{"formula": "V_Se with an added F in the near-interface region of amorphous HfO₂ on a WSe₂ monolayer", "case": "defect depth 1.6 Å from interface 1, host monolayer WSe₂", "xc": "HSE06+D3(BJ)", "remark": "one site in one model; its depth differs with its charge", "net magnetic moment (spin only) in charge state -3 [μ_B]": 0.00, "distance from the F atom to its nearest bonded neighbor, Hf, in the -3 charge state [angstrom]": 1.916, "atomic charge of F in the intrinsic atomic orbital basis, charge state -3 [e]": -0.51}